RuBeGe (space group I4mm, no. 107), temperature: 300 / Boltzmann equation in r2SCAN (remark: without scattering by electrons) / average κ_L (r2SCAN, 300 K) 22.5 W/m·K / 300 K lattice thermal conductivity (LTC) in the lowest-κ direction from r2SCAN Boltzmann transport calculations 20.91 W/m·K / ratio of maximum to minimum directional lattice thermal conductivity at room temperature from the Boltzmann transport equation with the r2SCAN functional 1.12
TiNbC2 (space group P4/mmm) / DFT (PBEsol) / density ρ 6.52 g/cm³ / signed distance to the hull of all other phases (positive above) 7 meV/atom / density of states at the Fermi energy 0.32 per eV per atom